DFT results

r²SCAN gives intermetallic Sr₄Ga₃Sn (space group No. 25) a Js of 0.024 T and a Fermi-level spin polarization of -4 %.

r²SCAN predicts that intermetallic Co₂CrAl (space group No. 123) has a Js of 0.82 T and a Fermi-level spin polarization of 83 %. Measurements on Co2CrAl (Fm-3m) find a saturation moment per atom of 0.388 μB.

r²SCAN predicts that intermetallic RhPd₄Cu₅ (space group No. 123) has a Js of 0.13 T and a Fermi-level spin polarization of -55 %.

r²SCAN gives Ag₅Cl₂F₅ (space group No. 2) a Js of 0.002 T and a Fermi-level spin polarization of 18 %.